First-principles data

Formula  System  Functional  Remark  Contribution of the assigned motion to the band [%]
(101)-oriented alpha-cristobalite SiO2 with 4.9 Q3 Si-OH surface sites per nm²  band of the antisymmetric Hf-Cl stretch of Cl bonded to Hf (one mode per cell) at the reacting site after the step Ta-O-H* + HfCl4 → Ta-O-HfCl3* + HCl (earlier: TaCl5 binds at O-H and loses Cl as HCl, then H2O replaces the grafted group's Cl with OH, releasing HCl (four times)), computational cell 1.6 nm² in area  r2SCAN+rVV10  the product may have lower forms; less sure, as it couples to atoms that were held  53